DFT results

According to ωB97M-V/SMD//B3LYP-D4 with no outer waters, the uncharged aqueous species [Ca(SO4)(H2O)7] (square antiprismatic, singlet, ligand bound by 1 sulfuryl O; ligand, in any protonation state: sulfate) has an intrinsic atomic orbital partial charge on calcium of 1.75 e, a partial charge of the coordinated SO4 group in the intrinsic atomic orbital basis of -1.74 e, a mean IAO charge of the aqua ligands of 0.00 e and a maximum hydrogen IAO charge of 0.424 e.